Calculated properties

WAl12 (space group Im-3), vanadium replacing W, 1 in 4 / BEEF-vdW (remark: doubtful) / electronic density of states near the Fermi level (within about 0.4 eV): 0.380 states/eV per atom
ordered Al0.75Ga0.25O (space group C2) / r²SCAN / formation energy: -2.41 eV/atom